HSE06 hybrid DFT run on V_O near an interface of HfO₂/SiO₂/Si(110), 0.3 Å into the amorphous SiO2 from interface 2, the first interface of SiO2 with HfO2, at a site bonded to 1 Hf + 1 Si (remark: one site in one model; one charge is only metastable; includes a wider rearrangement of the stack; not converged with the cell's size; this method missed its lab check) finished: E(+2/+1) − E_V, with E_V of Si = 2.03 eV, E_C − E_t (+2/+1, Si) = -0.90 eV, (+2/+1) charge transition level above the a-SiO₂ VBM = 5.73 eV, E_C − E_t (+2/+1, a-SiO₂) = 1.74 eV, (+2/+1) charge transition level above the a-HfO₂ VBM = 4.88 eV, E_C − E_t (+2/+1, a-HfO₂) = 0.67 eV
HSE06 hybrid DFT run on regular Si-Si bond with added OH near the interface of nitrided SiO2 on Si(001), 1.2 Å into the Si from interface 1 (remark: one site in one model; one charge is only metastable; a lower structure may be missing; its rebonding leaves an atom further out short of a bond; the defect moves or rebonds away from this site; this method missed its lab check) finished: E(+1/0) − E_V, with E_V of Si = 1.35 eV
r2SCAN meta-GGA run on nitrogen vacancy with added hydrogen near the interface between Si₃N₄ and (001) silicon, 2.1 Å into the amorphous Si3N4 from interface 1 (remark: one site in one model; one charge is only metastable; includes a wider rearrangement of the stack; the defect moves or rebonds away from this site; the same calculation in HSE06 missed its lab check) finished: E(+1/0) − E_V, with E_V of Si = -2.53 eV, E(0/-1) − E_V, with E_V of Si = 1.93 eV
HISS run on N substituting for Si near the interface between HfO₂ and Si(001), 2.1 Å into the Si from interface 1, the upper (001) face of Si against HfO2 (remark: one site in one model; includes a wider rearrangement of the stack; the same calculation in HSE06 missed its lab check) finished: E(0/-1) − E_V, with E_V of Si = 1.03 eV
HISS run on oxygen vacancy with added chlorine near the interface between Si₄O₅N₂ and (001) silicon, 0.3 Å into the amorphous Si4O5N2 from interface 1 (remark: one site in one model; its depth differs with its charge; the same calculation in HSE06 missed its lab check) finished: E(+1/0) − E_V, with E_V of Si = 0.68 eV
HSE06 hybrid DFT run on interstitial H near the interfaces of Hf₀.₅Zr₀.₅O₂ on an interfacial SiO₂ layer on Si(001), 0.6 Å into the amorphous SiO2 from interface 2, the first interface of SiO2 with Hf0.5Zr0.5O2, bonded to 1 O at charge +1, bonded to 1 Hf at charge -1 (remark: one site in one model; its depth differs with its charge; this method missed its lab check) finished: E(+1/-1) − E_V, with E_V of Si = 0.48 eV, E_C − E_t (+1/-1, Si) = 0.65 eV, (+1/-1) charge transition level above the a-SiO₂ VBM = 4.00 eV, E_C − E_t (+1/-1, a-SiO₂) = 3.47 eV, (+1/-1) charge transition level above the a-Hf₀.₅Zr₀.₅O₂ VBM = 3.58 eV, E_C − E_t (+1/-1, a-Hf₀.₅Zr₀.₅O₂) = 1.72 eV
TASK run on interstitial H near the Si(001)/Al₂O₃ interface, 0.0 Å into the amorphous Al2O3 from interface 2, the lower (001) face of Si against Al2O3, bonded to 1 Si at charge +1, bonded to 1 Si at charge -1 (remark: one site in one model; one charge is only metastable; its rebonding leaves an atom further out short of a bond; the same calculation in HSE06 missed its lab check) finished: E(0/-1) − E_V, with E_V of Si = -0.98 eV
TASK run on interstitial H near the interfaces of ZrO₂ on an interfacial SiO₂ layer on Si(001), 0.7 Å into the amorphous SiO2 from interface 2, the first interface of SiO2 with ZrO2, bonded to 1 O at charge +1, bonded to 1 Zr at charge -1 (remark: one site in one model; its depth differs with its charge; the same calculation in HSE06 missed its lab check) finished: E(+1/-1) − E_V, with E_V of Si = 0.25 eV